crystal; space group; method; screening parameter μ [Å⁻¹]
rhombohedral InAsF₆; R3̄, No. 148; a fit to the RPA's screening (on r2SCAN's bands); 1.33